[r2SCAN meta-GGA] O_i near the a-Al2O3/a-InGaZn4O7 interface, within amorphous Al2O3, 0.1 Å off interface 1, attached to 2 O in charge state q = +2, to 2 Al and 3 Zn in charge state q = -2 (remark: one site in one model; shallow levels aren't counted; includes a wider rearrangement of the stack; the defect moves or rebonds away from this site; its depth differs with its charge): lowest-formation-energy charge state with the Fermi level at the valence band edge of amorphous InGaZn4O7 = 2 e, equilibrium defect charge in the n-type limit, E_F = E_C of amorphous InGaZn4O7 = -2 e